tetragonal AlCu2LiS4 in I-4 by r2SCAN => smallest eigenvalue of the plasma frequency tensor 2.38 eV, ratio of the second-largest to the largest principal plasma energy 0.90, solar absorption efficiency of a flat surface 65 %, luminous transmittance in daylight (10 nm film) 89 %, Q_LSP (−ε′/ε″) at 633 nm 0.00, reflectivity at 633 nm 11 %